r²SCAN+rVV10 predicts that Cd5Te4S (space group R3m) has a magnetization M of 0.00 Bohr magnetons per atom.